crystal	symmetry	system	theory	remark	result
tetragonal YbAsO<sub>4</sub>	I4<sub>1</sub>/amd	[001] axis strained uniaxially by -3%	DFT-PBEsol	4f levels left out	harmonic mean of the directional hole effective masses 2.536 m_0; elastic strain energy 10.91 meV per atom; σ (uniaxial, tension positive) -9.293 GPa
monoclinic TaNbI<sub>6</sub>Br<sub>2</sub>	C2	[010] axis strained uniaxially by -0.75%	SG4	doubtful: the gap is so narrow that the bands may be inverted	harmonic mean of the directional hole effective masses 0.719 m_0